Compound & Space group & System & Theory & Remark & Result & expt. \\
\hline
Cu₃In₂Ni₃Sb₂ & Pmm2, No. 25 & (001) plane strained biaxially by -3.6% & PET-MAD-S 1.6 (machine-learned potential) & - & elastic strain energy 23.23 meV atom⁻¹; average of the two in-plane principal stresses (tension taken as positive) -6.409 GPa & - \\
TiCoPtAl & Pmmm & - & PBEsol & - & net spin moment 0.22 μB per atom & - \\
AsPSe₂Te & - & 2D form, uniaxial ΔL/L0 = +6% along the in-plane direction orthogonal to a shortest lattice vector & LAK & doubtful: the k-points may have missed a band edge, or a crossing of bands & valence band maximum below the vacuum level 4.62 eV & - \\
ClFLi₂ & P4/mmm, No. 123 & under uniaxial strain of -1.5% in the [100] direction & PBE+D3(BJ) & - & elastic strain energy 0.823 meV atom⁻¹; applied uniaxial stress (σ > 0 for tension) -1.419 GPa & - \\
Zn5S3SeTe & Imm2 & -1.5% biaxial strain in the (001) plane & PBEsol & - & CBM effective mass 0.13 m_e & - \\
Ni₃Pd & Cmmm, No. 65 & - & LAK & doubtful: it includes the strain energy of another functional's geometry & formation enthalpy 0.07 eV per atom & - \\
Cs₂F₁₂Zn₃Zr & R-3m, No. 166 & biaxially strained by +3.6% in the (0001) plane, cell otherwise fixed & r2SCAN & doubtful & calculated smallest direct gap 4.414 eV & - \\
potassium niobium oxide & Amm2, No. 38 & - & PBEsol & - & longest O–neighbour distance in the first coordination sphere 1.989 Å & - \\
zinc telluride & P6₄22, No. 181 & - & GW (G0W0@PBE) & - & calculated E_gap 0.96 eV & ZnTe (F-43m): band gap 2.3 eV (bulk) \\
GaBN2 & R3m & at 5 GPa & HSE06@PBE & - & calculated smallest direct gap 4.911 eV & - \\
O₆PbSnSrZr & F-43m, No. 216 & - & PBEsol & without LO-TO splitting & top zone-centre optical mode 821 1/cm & - \\
Ni3Cd3S4 & Pm & - & PBEsol & - & formation enthalpy -0.35 eV per atom & - \\